DFT results

LAK on r2SCAN geometries run on amorphous InGaZnO4 generated with a cooling rate of 270 K/ps, Ga atom (bonded to 4 O; 3.31 Å from the defect) at an O vacancy (charge 0; the missing O was bonded to 2 In and 2 Zn; nearest metals In at 1.4 Å, Zn at 2.0 Å, Zn at 2.0 Å, Zn at 3.3 Å and Ga at 3.3 Å) (remark: such values missed their lab check; a learned potential made the glass; the structure isn't a minimum in HSE06; includes a lasting rearrangement of the glass; the sign means little, as η is near 1) finished: quadrupole coupling C_Q of ⁷¹Ga = -12.9 MHz